Simulation summary

Task: estimate the RPBE on rescaled rev-vdW-DF2 geometries result for Pt in place of one Ni atom 1.6 Å below the Ni/Si-terminated NiSi(010) surface (axes b < a < c) (remark: the same calculation in rev-vdW-DF2 missed its lab check on pure metals).
Answer: formation energy of substitutional Pt on the Ni site, referenced to solid Pt and ferromagnetic solid Ni -0.29 eV and solute segregation energy (zero at the corresponding site 5.0 Å deep, negative where this site is more stable) -0.03 eV

Q: What does BEEF-vdW on rescaled rev-vdW-DF2 geometries give for Nb substituted for one Mo atom 2.3 Å beneath the Mo/Si-terminated tetragonal MoSi2(110) surface (remark: the same calculation in rev-vdW-DF2 missed its lab check on pure metals)?
A: The E_f(Nb_Mo) with respect to solid Nb and Mo is 0.21 eV and the solute segregation energy (zero at the corresponding site 4.6 Å deep, negative where this site is more stable) is -0.01 eV.

Q: What does r2SCAN+rVV10 on rescaled rev-vdW-DF2 geometries give for Rh at one Si site 0.3 Å deep in the Si-terminated C49-TiSi2(021) slab (setting with a < c < b) (remark: the same calculation in rev-vdW-DF2 missed its lab check on pure metals; the real surface would probably be partly covered by its own adatoms)?
A: The E_f(Rh_Si) with respect to solid Rh and Si is -0.19 eV and the solute segregation energy (zero at the corresponding site 5.1 Å deep, negative where this site is more stable) is -0.22 eV.

Task: estimate the BEEF-vdW on rescaled rev-vdW-DF2 geometries result for substitutional Hf at a top-layer Si site of the Si/Ti-terminated TiSi(210) surface (lattice parameters b < c < a) (remark: the same calculation in rev-vdW-DF2 missed its lab check on pure metals).
Answer: E_f(Hf_Si) with respect to solid Hf and Si 2.66 eV and solute segregation energy (zero at the corresponding site 5.0 Å deep, negative where this site is more stable) -0.83 eV